PET-OMat-S (machine-learned potential) gives InNi3Sn2 (P6/mmm) ((0001) plane strained biaxially by +3%, remaining dimensions unchanged) a min. optical phonon freq. at Γ (imag. as negative) of 68.81 cm-1.
PET-OMat-S (machine-learned potential) predicts that CGaHf2 (R-3m) has a min. optical phonon freq. at Γ (imag. as negative) of 109.7 cm-1.
GGA-PBEsol predicts that B2CaO6Si (R-3) has a min. optical phonon freq. at Γ (imag. as negative) of 191.8 cm-1, a mean clamped-ion dielectric constant of 3.178, a lattice thermal conductivity (κxx + κyy + κzz)/3 at 300 K of 14.15 W/(m·K), a κL perpendicular to c at 300 K of 16.96 W/(m·K), a c-axis lattice thermal conductivity at 300 K of 8.533 W/(m·K) and a mean κ_lat of the monoisotopic crystal at T = 300 K of 14.36 W/(m·K).
PET-OMat-S (machine-learned potential) predicts that Heusler Co2FeGa (biaxially strained by +2.4% in the (001) plane) has a min. optical phonon freq. at Γ (imag. as negative) of 192.1 cm-1.
GGA-PBEsol gives In6AlAs6Sb (R3m) a min. optical phonon freq. at Γ (imag. as negative) of 23.27 cm-1, a lattice thermal conductivity (κxx + κyy + κzz)/3 at 300 K of 9.931 W/(m·K), a κL perpendicular to c at 300 K of 10.93 W/(m·K), a c-axis lattice thermal conductivity at 300 K of 7.932 W/(m·K) and a mean κ_lat of the monoisotopic crystal at T = 300 K of 9.952 W/(m·K).
r²SCAN predicts that AuK5Sb2 (R-3m) has a min. optical phonon freq. at Γ (imag. as negative) of 36.63 cm-1.
SevenNet-0 (machine-learned potential) predicts that ordered In0.25Al0.75P0.5Sb0.5 (Cm) has a min. optical phonon freq. at Γ (imag. as negative) of 55.79 cm-1.
r²SCAN gives AlAsBiIn (P2221) (with the lattice vectors of InAlAsSb) a min. optical phonon freq. at Γ (imag. as negative) of 27.33 cm-1.
r²SCAN gives ordered Sn0.25Si0.75 (P-3m1) (+1.5% uniaxial deformation along [0001]) a min. optical phonon freq. at Γ (imag. as negative) of 52.15 cm-1, a lattice thermal conductivity (κxx + κyy + κzz)/3 at 300 K of 53.26 W/(m·K), a κL perpendicular to c at 300 K of 62.24 W/(m·K), a c-axis lattice thermal conductivity at 300 K of 35.31 W/(m·K) and a mean κ_lat of the monoisotopic crystal at T = 300 K of 61.14 W/(m·K).
GGA-PBEsol gives ordered Mg0.5Cd0.5S0.5Se0.5 (R3m) (biaxially strained by -0.75% in the (0001) plane) a min. optical phonon freq. at Γ (imag. as negative) of 53.42 cm-1, a lattice thermal conductivity (κxx + κyy + κzz)/3 at 300 K of 8.096 W/(m·K), a κL perpendicular to c at 300 K of 8.791 W/(m·K), a c-axis lattice thermal conductivity at 300 K of 6.706 W/(m·K) and a mean κ_lat of the monoisotopic crystal at T = 300 K of 8.316 W/(m·K).
GGA-PBEsol gives CdO (R3m) (+2% uniaxial strain along [0001], other dimensions held) a min. optical phonon freq. at Γ (imag. as negative) of 45.80 cm-1.
GGA-PBEsol gives NbTa2W2 (C2/m) a min. optical phonon freq. at Γ (imag. as negative) of 107.9 cm-1.
GGA-PBEsol predicts that NbRu2V3 (P4/mmm) has a min. optical phonon freq. at Γ (imag. as negative) of 80.58 cm-1, a phonon-limited in-plane resistivity ρab at 300 K of 40.36 μΩ-cm, a ρc (phonon-limited, 300 K) of 56.30 μΩ-cm, a λe-ph of 0.919 and an electron mean free path (EMFP) at 300 K of 3.101 nm.
Stillinger-Weber (force field) gives ordered Hg0.75Zn0.25Se0.25Te0.75 (Pmm2) a min. optical phonon freq. at Γ (imag. as negative) of 39.80 cm-1.
r²SCAN predicts that Al4As3Bi (Amm2) (with the lattice vectors of Ga4As3Bi) has a min. optical phonon freq. at Γ (imag. as negative) of 46.26 cm-1.
PET-OMAD-S (machine-learned potential) gives C2N2NbZr3 (P-6m2) a min. optical phonon freq. at Γ (imag. as negative) of 120.8 cm-1.
rVV10 gives Bi3SbSe2Te4 (R3m) a min. optical phonon freq. at Γ (imag. as negative) of 18.59 cm-1.
LDA predicts that F (Fmmm) has a min. optical phonon freq. at Γ (imag. as negative) of -48.99 cm-1.
HSE predicts that In2O7Si2 (C2/m) (-2% uniaxial deformation along [001]) has a min. optical phonon freq. at Γ (imag. as negative) of 109.0 cm-1.
HSEsol gives Ba2CuNRu (P4/mmm) a min. optical phonon freq. at Γ (imag. as negative) of 29.45 cm-1.
GGA-PBEsol predicts that AsBiOSr4 (I4mm) (with the lattice vectors of Sr4PBiO) has a min. optical phonon freq. at Γ (imag. as negative) of 61.05 cm-1.
HSE12s predicts that CuZnZr2 (P4/mmm) (with the lattice vectors of Zr2AuZn) has a min. optical phonon freq. at Γ (imag. as negative) of 94.00 cm-1.
MACE-MPA-0 (machine-learned potential) gives B20 CoSi (P213) (+3% uniaxial strain along [111]) a min. optical phonon freq. at Γ (imag. as negative) of 163.2 cm-1.
EAM (force field) gives AgAlMgNi (F-43m) a min. optical phonon freq. at Γ (imag. as negative) of 120.1 cm-1.